compound, symmetry, case, method, surface energy γ [J/m²]
MgC2 (110), P4_2/mnm, thickness t = 8.3 Å, r2SCAN+rVV10, 0.92